First-principles data

α-cristobalite SiO2(101) surface with 4.9 single silanols/nm², etch step (*O)3SiF + HCl(g) + NH3(g) → (*O)2SiClF + *OH + NH3(g) (HCl breaking the Si-O back bond, with NH3 as the proton's relay), 1.63 nm² cell | r2SCAN+rVV10 (remark: a proton is already shared or passed in the adsorbed state) | change in zero-point energy on co-adsorption of the two molecules before they react 0.31 eV